Calculated properties

1. beta-Si₃N₄, substitutional hafnium impurity at the silicon site neighboring a silicon-on-nitrogen antisite (HfSi–SiN), charge +3, on the N site with 3 Si at 1.73 to 1.74 Å, atom: Hf with 6 N at 2.48 to 2.64 Å and 4 Si at 2.56 to 2.95 Å, part of the defect: HSE06 ΔSCF on r2SCAN geometries (remark: such values missed their lab check, which had only other elements; the frozen core may make Hf's shifts 10 to 20% too large) Hf 4f core-level shift with respect to Hf_Si in the 0 charge state 2.32 eV
2. single-layer MoS₂ with an amorphous HfO₂ overlayer, Hf atom (bonded to 6 O at 1.96 to 2.30 Å; 1.9 Å from the defect's centre; 2.2 Å into the amorphous HfO2 from the interface) at an O vacancy (charge +2; 1.1 Å into the amorphous HfO2 from the interface) in a stack: PBEsol ΔSCF on HSE06+D3(BJ) geometries (remark: atoms' shifts narrowly missed their lab check; one small model of the interface; the defect has rebonded away from its first site; the frozen core made Hf's shifts 21% too large in test molecules) Hf 4f core-level shift with respect to the mean binding energy in the interior of a-HfO₂ without the defect 0.66 eV, initial-state contribution to the Hf 4f core-level shift relative to the mean line position inside defect-free amorphous HfO₂ 0.70 eV, core-hole relaxation contribution to the Hf 4f chemical shift vs. the defect-free a-HfO₂ interior average -0.04 eV
3. HfO₂/SiO₂ gate stack on Si₀.₇₅Ge₀.₂₅(001) biaxially strained to Si, Hf atom (bonded to 6 O at 1.92 to 2.32 Å; 0.2 Å into the amorphous SiO2 from the SiO2/HfO2 interface nearest the channel's upper face) in a stack: HSE06 ΔSCF (remark: atoms' shifts narrowly missed their lab check; one small model of the interface; the alloy is an ordered stand-in; a final state kept from drawing electrons into an empty level; the frozen core made Hf's shifts 21% too large in test molecules; includes this model's interface dipole) Hf 4f XPS peak shift towards higher binding energy from the average position inside the amorphous HfO₂ 0.06 eV
4. monoclinic HfO₂ [P2₁/c], substitutional lanthanum impurity at the hafnium site neighboring an oxygen-site vacancy (LaHf–VO), charge -1, on the O site with 3 Hf at 2.04 to 2.14 Å, atom: Hf with 6 O at 2.03 to 2.28 Å, 2.2 Å from the defect: PBEsol ΔSCF on r2SCAN geometries (remark: such values missed their lab check, which had only other elements; the frozen core may make Hf's shifts 10 to 20% too large) Hf 4f binding energy shift with respect to the pristine bulk -1.03 eV
5. α-Al2O3 [R-3c], C on Al's site next to Hf on Al's site, charge +2, atom: Hf with 6 O at 2.02 to 2.06 Å, part of the defect: HSE06 ΔSCF on r2SCAN geometries (remark: such values missed their lab check, which had only other elements; the frozen core may make Hf's shifts 10 to 20% too large) Hf 4f core-level shift with respect to Hf_Al in the +1 charge state -0.44 eV
6. amorphous HfO2 on monolayer WSe2, Hf atom (bonded to 6 O at 2.06 to 2.29 Å and 1 Cl at 2.47 Å; bonded to the added Cl; 2.7 Å into the amorphous HfO2 from the interface) at an O dangling bond (backed by two Hf) with Cl in place of the O (charge 0; 0.9 Å into the amorphous HfO2 from the interface) in a stack: PBEsol ΔSCF on HSE06+D3(BJ) geometries (remark: atoms' shifts narrowly missed their lab check; one small model of the interface; the frozen core made Hf's shifts 21% too large in test molecules) change in the same atom's Hf 4f binding energy on introducing the defect -0.11 eV, initial-state component of the Hf 4f CLS vs. the same atom in the defect-free cell -0.01 eV, Hf 4f chemical shift due to final-state effects, relative to the same atom in the defect-free system -0.10 eV
7. amorphous HfO2 on amorphous InGaZnO4, Hf atom (bonded to 6 O at 2.01 to 2.23 Å; 2.3 Å from the defect's centre; 0.4 Å into the amorphous HfO2 from the interface) at an O vacancy (charge 0; 0.9 Å into the amorphous InGaZnO4 from the interface) in a stack: HSE06 ΔSCF (remark: atoms' shifts narrowly missed their lab check; one small model of the interface; the frozen core made Hf's shifts 21% too large in test molecules) Hf 4f core-level shift with respect to the mean binding energy in the interior of a-HfO₂ without the defect -0.17 eV
8. hafnon (HfSiO₄), substitutional boron impurity at the silicon site neighboring a substitutional fluorine impurity at the oxygen site (BSi–FO), charge 0, atom: Hf with 7 O at 2.09 to 2.30 Å and 1 F at 2.21 Å, 2.2 Å from the defect: r2SCAN ΔSCF (remark: such values missed their lab check, which had only other elements; the frozen core may make Hf's shifts 10 to 20% too large) Hf 4f binding energy shift with respect to the pristine bulk 0.21 eV, initial-state contribution to the Hf 4f core-level shift relative to the perfect crystal 0.18 eV, final-state relaxation contribution to the Hf 4f BE shift from the perfect-lattice value 0.03 eV
9. non-crystalline HfO₂ confined between the (001) faces of two Ti₃AlC electrodes, Hf atom (bonded to 6 O at 2.00 to 2.30 Å; bonded to the added O; 2.7 Å into the amorphous HfO2 from the electrode's outer plane) at interstitial O (1.8 Å into the amorphous HfO2 from the electrode's outer plane) in a stack: r2SCAN ΔSCF (remark: atoms' shifts narrowly missed their lab check; one small model of the interface; the stack's own moments are left out; without the defect, a final state screened by an electron from the metal, up to 1 eV under the poorly screened one; a final state screened by an electron from the metal, up to 1 eV under the poorly screened one; the frozen core made Hf's shifts 21% too large in test molecules) change in the same atom's Hf 4f binding energy on introducing the defect 0.48 eV